| Formula | Space group | Case | Method | Remark | Electronic density of states near the Fermi level (within about 0.2 eV) [states/eV per atom] |
|---|---|---|---|---|---|
| Al5Ni3Pt2(101) surface | P4/mmm, #123 | 11.6 Å thick layer | DFT (r2SCAN) | - | 0.411 |
| Ru3Nb2Ti(10-10) surface | P-3m1, #164 | 3.8 Å thick layer | DFT (r2SCAN) | doubtful | 0.838 |